Calculated properties

Crystal & Case & Functional & Remark & Result \\
\hline
defect complex of an oxygen vacancy and an added fluorine atom near the a-HfO2/a-Al2O3 heterointerface & d_int = 5.5 Å (in a-HfO2, from interface #1) & HISS & one site in one model; a lower structure may be missing; includes a wider rearrangement of the stack; not checked against measurements & binding energy of F relative to a free F atom (positive if bound), Fermi level at the VBM of amorphous HfO2 2.00 eV; fluorine binding energy (positive when bound, relative to the free atom) for a midgap Fermi level in amorphous HfO2 5.18 eV \\
free-standing (100) slab of polar orthorhombic (Pca21) Hf0.5Zr0.5O2 with 6 cation layers & spontaneous polarization along c, alternate-plane Hf/Zr ordering, 1×2 surface cell, unterminated, 2 Sc_Hf and 1 V_O in a 51 Å² cell, dopants in the central cation layers & r2SCAN+rVV10 & not checked against measurements; the doped film is only metastable; includes a rearrangement of a face & ΔE_sol for host + bixbyite Sc2O3 → Sc-doped host + monoclinic HfO2 0.610 eV per Sc \\